First-principles data

Compound & Space group & Case & Theory & Density of states within about 0.4 eV of the Fermi energy [states/eV per atom] & Degree of spin polarisation around EF [%] & Total spin moment per cell [Bohr magnetons] & Largest on-site spin moment [Bohr magnetons] \\
\hline
NiCo4Nb & F-43m, cubic & neutral niobium-on-cobalt antisite defect, supercell size: 24 atoms & DFT-PBEsol & 1.335 & -44.91 & 11.93 & 1.056 \\